Calculated properties

transition-state theory on rev-vdW-DF2//r2SCAN+rVV10 (no better than guessing on published processes) predicts that the initial uptake of HfCl4 after the inhibitor acetic acid (100 Pa; a layer with a one-molecule gap in each cell wherever it stays) on clean copper (111) versus OH-terminated amorphous SiO2 (4.1 OH/nm²) (precursor partial pressure 10 Pa) (remark: this method missed its lab check on sticking probabilities; first steps on ideal surfaces, not a film's selectivity; one patch of a glass that a learned potential made; the slab has a lower form; this approach missed its lab check on selectivity; uptake on Cu(111) is rough; uptake on SiO2 may be too low) has a log10 of the Cu(111)/SiO2 uptake rate ratio at 150 °C of 1.4.